L12 Co3Pd(111) surface, 6.2 Å film | GGA-PBEsol | density of states within about 0.2 eV of the Fermi level 1.139 states/eV per atom | spin polarisation near the Fermi level -75.08 % | largest spin moment on one atom 1.761 μB
Mg5ZnO6 [P-4m2], (110) surface, 11.9 Å film | r²SCAN | ionization potential 5.21 eV
Li3LuBr6 [C2], neutral Lu vacancy, 50-atom cell | TASK | calculated widest gap near the Fermi level 4.608 eV | calculated gap between filled and empty levels 0.000 eV
cubic V3W [No. 225], neutral vanadium antisite on the W site, 32-atom cell, W-rich | r2SCAN+SOC | formation energy 0.20 eV
MoIr5Al4 [P4/mmm], neutral Ir vacancy (site 3 of 3), 40-atom cell | GGA-PBEsol | density of states within about 0.4 eV of the Fermi level 0.284 states/eV per atom
tetragonal Y2Pt2In(100) surface [No. 127], 3.8 Å film | WC (remark: doubtful) | density of states within about 0.2 eV of the Fermi level 0.844 states/eV per atom
tetragonal Mg5Au4Ge [No. 123], neutral Mg monovacancy (site 2 of 3), 40-atom cell | r²SCAN | mean outward shift of the defect site's first shell of neighbours -0.159 Å | largest shift of a host atom 0.309 Å
orthorhombic Ca2Pd2Si [No. 43], neutral Si antisite on the Pd site, 30-atom cell | r²SCAN | mean outward shift of the defect site's first shell of neighbours -0.018 Å | largest shift of a host atom 0.185 Å